First-principles data

| compound | symmetry | case | functional | remark | N(E) within ~0.4 eV of E_F [states/eV per atom] |
|---|---|---|---|---|---|
| TaSiC2 | P3m1, #156 | +1.5% isotropic strain within the (0001) plane | AM05 | doubtful | 0.185 |